DFT results

| crystal | system | theory | remark | result |
|---|---|---|---|---|
| second transition state in the aqueous cleavage of the Si-H bond of Si(OSiH3)3-H (a cluster model of silicon's native oxide) by water (helped by F⁻) | 3 further explicit waters, etchant at 1 mol/L, associative path; at this point: Si-H breaks and H transfer | ωB97M-V/SMD//B3LYP-D4 | - | Si–H(leaving group) Wiberg bond index 0.35; intrinsic atomic orbital (IAO) charge on the Si center 1.78 e; IAO charge q(H) of the leaving atom -0.28 e |
| first intermediate in the aqueous cleavage of the Si-H bond of Si(BH3⁻)(SiH3)(OH)-H (a cluster model of silicon with boron) by OH⁻ | 3 further explicit waters, etchant at 1 mol/L, associative path; at this point: adduct | ωB97M-V/SMD//B3LYP-D4 | continuum solvation is poor at so high a charge | Si–H(leaving group) Wiberg bond index 0.89; intrinsic atomic orbital (IAO) charge on the Si center 0.80 e; IAO charge q(H) of the leaving atom -0.20 e |
| first transition state in the aqueous cleavage of the Si-H bond of Si(SiH3)3-H (a cluster model of silicon) by HF2⁻ | 3 further explicit waters, etchant at 1 mol/L, associative path; at this point: Si-F forms and 2 H transfers | ωB97M-V/SMD//B3LYP-D4 | - | Si–H(leaving group) Wiberg bond index 0.92; intrinsic atomic orbital (IAO) charge on the Si center 0.25 e; IAO charge q(H) of the leaving atom -0.13 e; Wiberg bond order of the Si–F bond being formed 0.17 |
| the first transition state in the aqueous oxidation of the Si-H bond of Si(SiH3)(SnH3)(OH)-H (a cluster model of SiGeSn) by HO2⁻ | 3 further explicit waters, etchant at 1 mol/L, multistep oxidation; at this point: Si-O forms | ωB97M-V/SMD//B3LYP-D4 | - | Si–H(leaving group) Wiberg bond index 0.85; intrinsic atomic orbital (IAO) charge on the Si center 0.65 e; IAO charge q(H) of the leaving atom -0.21 e; Wiberg bond order of the Si–O bond being formed 0.16 |
| second transition state in the aqueous cleavage of the Si-H bond of SiH(SiH3)2-H (a cluster model of silicon) by water (helped by HF) | 3 further explicit waters, etchant at 1 mol/L, associative path; at this point: Si-H breaks and H transfer | ωB97M-V/SMD//B3LYP-D4 | - | Si–H(leaving group) Wiberg bond index 0.41; intrinsic atomic orbital (IAO) charge on the Si center 0.52 e; IAO charge q(H) of the leaving atom -0.31 e |
| intermediate in the aqueous cleavage of the Si-H bond of SiH(GeH3)2-H (a cluster model of SiGe) by F⁻ | 3 further explicit waters, etchant at 1 mol/L, associative path; at this point: adduct | ωB97M-V/SMD//B3LYP-D4 | - | Si–H(leaving group) Wiberg bond index 0.91; intrinsic atomic orbital (IAO) charge on the Si center 0.57 e; IAO charge q(H) of the leaving atom -0.16 e; WBI of the newly formed Si–F bond 0.28 |
| first transition state in the aqueous cleavage of the Si-H bond of Si(SiH3)(OH)2-H (a cluster model of silicon) by water | 3 further explicit waters, in pure water, associative path; at this point: Si-O forms and 2 H transfers | ωB97M-V/SMD//B3LYP-D4 | - | Si–H(leaving group) Wiberg bond index 0.73; intrinsic atomic orbital (IAO) charge on the Si center 1.27 e; IAO charge q(H) of the leaving atom -0.32 e; Wiberg bond order of the Si–O bond being formed 0.48 |
| the first transition state in the aqueous cleavage of the Si-H bond of Si(SiH3)3-H (a cluster model of silicon) by H2F3⁻ | 3 further explicit waters, etchant at 1 mol/L, associative path; at this point: Si-F forms and 3 H transfers | ωB97M-V/SMD//B3LYP-D4 | - | Si–H(leaving group) Wiberg bond index 0.89; intrinsic atomic orbital (IAO) charge on the Si center 0.31 e; IAO charge q(H) of the leaving atom -0.16 e; Wiberg bond order of the Si–F bond being formed 0.24 |